DFT results

Formula, Space group, System, Theory, Result
AgIn2 intermetallic, "I4/mmm, #139", started as I4/mmm, PBE, lattice constant a 3.286 Å; lattice constant c 12.88 Å; density 8.062 g/cm³; mean distance to the nearest neighbour 3.055 Å; shortest distance from Ag to another atom 3.055 Å
strontium titanium tin oxide Sr2TiSnO6, "I4/m, #87", -0.5% biaxial strain in the (001) plane, PBEsol, "energy relative to the unstrained cell 0.680 meV/atom; mean in-plane stress, positive in tension -1.488 GPa"